Simulation summary

| compound | space group | case | method | result |
|---|---|---|---|---|
| La3Ni2Ge4 | C2/m | - | DFT-r2SCAN | enthalpy of formation -0.85 eV atom⁻¹ |
| CuAu-ordered InGaP₂ | No. 115 | phosphorus-on-indium antisite defect | r²SCAN with HSE06 band edges | zero-phonon line energy E_ZPL for capture of a hole by the defect with charge +1 0.91 eV; structural relaxation energy after a defect of charge +1 captures a hole 0.29 eV; mean energy of the phonons coupled to hole capture by a centre of charge +1 31 meV; S (Huang–Rhys, lower bound) for h⁺ capture at q = +1 9.5; classical barrier height Eb for nonradiative h⁺ capture at q = +1 0.32 eV; peak emission energy Eem for hole capture at charge +1 (if radiative) 0.62 eV |